formula	symmetry	functional	electronic DOS at the Fermi energy [per eV per atom]
Ga$_2$PtRhTi$_2$	P$\bar{6}$m2	DFT (r2SCAN)	0.62